Calculated properties

amorphous InGaZnO4 (cooled at 3 K/ps), metal atom (of those within 4 Å) whose 1s level changes most at an O vacancy (charge +2) | r²SCAN ΔSCF (remark: not checked against measurements; a learned potential made the glass; without the cell's charged background, about 0.2 eV higher per unit of positive charge; some sites aren't minima in HSE06; most sites include a lasting rearrangement of the glass) | Ga 2p core-level shift (CLS) averaged over 11 Ga sites and referenced to the mean Ga binding energy in the defect-free film: 0.54 eV | lowest Ga 2p binding energy shift among 11 Ga sites with respect to the Ga average in the defect-free film: -0.45 eV | Ga 2p chemical shift with respect to the average Ga 2p binding energy in the defect-free film, highest of 11 sites where that atom is gallium: 1.56 eV | average Ga 2p binding energy shift of the 4 Ga atoms coordinated by 3 O, with respect to the Ga average in the defect-free film: 1.10 eV | average Ga 2p binding energy shift of the 5 Ga atoms coordinated by 4 O, with respect to the Ga average in the defect-free film: 0.10 eV
rutile GeO2 (P42/mnm) with Cl at 2.08% of the O positions and a dopant density of 1.5 × 10²¹ /cm³, periodic array of neutral dopants, at the undoped r2SCAN lattice, no spin-orbit coupling | LAK on r²SCAN geometries (remark: the same calculation in HSE06 missed its lab check) | rigid-band blue shift of the absorption edge of the undoped host at the same electron density: 1.502 eV | optical mass for the same number of electrons added to the frozen bands of the undoped host: 0.490 mₑ | ħω_p (unscreened, undoped host in the RBA, equal electron density): 2.05 eV
gaseous FeCl(CO)4, name: tetracarbonylchloroiron | G0W0@ωB97X-D3(BJ)//ωB97X-D3(BJ) (remark: not checked against measurements) | IE of occupied level 1, numbered from the top with degenerate levels merged: 8.4 eV | IE of occupied level 2, numbered from the top with degenerate levels merged: 8.9 eV | IE of occupied level 3, numbered from the top with degenerate levels merged: 9.3 eV | IE of occupied level 4, numbered from the top with degenerate levels merged: 9.3 eV | IE of occupied level 5, numbered from the top with degenerate levels merged: 9.4 eV | IE of occupied level 6, numbered from the top with degenerate levels merged: 9.7 eV
Si2N2O (Cmc21), Ti on Si's site, net spin 1 μB at charge -1 and 2 μB at charge -2 | DD-r²SCAN (remark: one charge is never the lowest (negative U); such values missed their lab check) | lattice relaxation energy in charge state -1, starting from the relaxed structure of charge state -2: 1.00 eV | Huang–Rhys factor for lattice relaxation after the charge-state change -2 → -1, evaluated in charge state -1: 17 | effective phonon frequency ħΩ for charge state -1 in the -1/-2 configuration coordinate diagram: 49 meV | lattice relaxation energy in charge state -2, starting from the relaxed structure of charge state -1: 0.93 eV | Huang–Rhys factor for lattice relaxation after the charge-state change -1 → -2, evaluated in charge state -2: 17 | effective phonon frequency ħΩ for charge state -2 in the -1/-2 configuration coordinate diagram: 44 meV
amorphous indium gallium oxide with an atomic In:Ga ratio of 3:1, O atom (bonded to 3 In and 1 Ga; 3.66 Å from the defect) at an O vacancy (charge +2; the missing O was bonded to 2 In and 2 Ga; nearest metals Ga at 2.0 Å, Ga at 2.1 Å, In at 2.6 Å, In at 2.7 Å and In at 3.6 Å) | r²SCAN (remark: not checked against measurements; a learned potential made the glass; without the cell's charged background, about 0.2 eV higher per unit of positive charge; with the core hole its sign may differ) | O 1s BE shift (initial state only) vs. mean O BE of the defect-free film: -0.04 eV | initial-state O 1s core-level shift (CLS) from the same atom's binding energy in the pristine structure: 0.03 eV
α-cristobalite SiO2(101) with 4.9 single silanols per nm², etch step (*O)3SiF + HF(g) → (*O)2SiF2 + *OH (HF breaking the Si-O back bond; biaxially strained by -4%), 1.50 nm² cell | r²SCAN+rVV10 | Si-F distance at the transition state (a bond that the reaction forms): 1.86 Å | O-H distance at the transition state (a bond that the reaction forms): 1.11 Å | scissile F–H bond length in the transition structure: 1.28 Å | scissile Si–O bond length in the transition structure: 1.75 Å | lower limit for the imaginary reaction-coordinate frequency of the activated complex: 592 cm^-1
adsorbate-free Si(111) (2×2) surface with adatoms and rest atoms, C atom (bonded to O and 2 C, and to Si of the surface) of intact adsorbed acetylacetone (enol), coverage 0.65 per nm² | HSE06 ΔSCF on r²SCAN+rVV10 geometries (remark: the real surface's full reconstruction is left out; at best metastable, as a reacted form is lower) | C 1s binding energy (referenced to the vacuum level of the adsorbate-free surface, calibrated to one measured line): 290.64 eV
F-terminated m-HfO2(-111) (18.3 F nm⁻²), Cl atom (bonded to Al, and to Hf of the surface) of intact adsorbed AlMe2Cl, coverage 0.76 per nm² | PBEsol ΔSCF on r²SCAN+rVV10 geometries (remark: not checked against measurements; the surface is metastable, as it has a lower form; a bond of the surface opens) | Cl 2p3/2 core-level shift vs. gas-phase dimethylaluminum chloride (Cl bonded to Al): -0.16 eV